Task: estimate the rMS-RPBEl result for Co2PtNi9 (P4/mmm, tetragonal).
Answer: N(E) within ~0.4 eV of E_F 1.102 states/eV per atom, spin polarization around the Fermi energy -67.53 % and max. atomic spin moment m_s 1.936 Bohr magnetons

Task: estimate the DFT-PBEsol result for YRh2PdGa4 (R-3m, rhombohedral).
Answer: lowest zone-centre optic mode frequency (negative when imaginary) 89.64 cm-1

Q: What does DFT (LDA) give for a FeB-type ZrGe(001) slab (10.7 Å film) (remark: doubtful: it includes the strain energy of another functional's geometry)?
A: The specific surface energy is 1.64 J m-2.

Task: estimate the vdW-DF2 result for a neutral Ge-on-As antisite defect (GeAs) in Sc10Ge3As3 (P-62m, hexagonal) (32-atom cell).
Answer: N(E) within ~0.4 eV of E_F 0.767 states/eV per atom

Task: estimate the DFT-PBEsol result for a NiCu(100) slab (Pnma, orthorhombic) (10.5 Å film) (remark: doubtful).
Answer: magnetic moment 0.14 μ_B/atom

Q: What does MS1 give for an Er-on-La substitution (ErLa) in rhombohedral LaCuO3 (1 in 8)?
A: The N(E) within ~0.4 eV of E_F is 0.197 states/eV per atom, the spin polarization around the Fermi energy is 9.65 %, the net spin magnetic moment per cell is 5.029 Bohr magnetons and the max. atomic spin moment m_s is 2.884 Bohr magnetons.

Q: What does PBEsol+DMFT give for a FeRhCoGa(110) slab (F-43m, cubic) (8.2 Å film)?
A: The maximum long-time d-shell magnetic moment in the paramagnetic phase is 2.814 Bohr magnetons and the max. d-shell μ_inst is 2.960 Bohr magnetons.

Q: What does DFT-HSE06 give for the (110) surface of TiTaMoRh (F-43m) (8.8 Å film)?
A: The calculated energy gap is 0.00 eV.

Task: estimate the DFT-r2SCAN result for ordered Cs2MgPbAs1.5P0.5 (Fmm2, orthorhombic).
Answer: average bond length from As to its 4 closest atoms 2.908 Å

Q: What does MACE-MPA-0 (machine-learned potential) give for HfTi2Fe3IrRh2Ga3 (Cm, monoclinic)?
A: The average volume per atom is 13.9 A^3/atom.

Q: What does DFT-PBEsol give for Ga7P3As4 (R3m, rhombohedral)?
A: The bulk modulus K is 76 GPa.

Q: What does SevenNet-l3i5 (machine-learned potential) give for HfZrTaTiO8 (P2)?
A: The average volume per atom is 13.7 A^3/atom.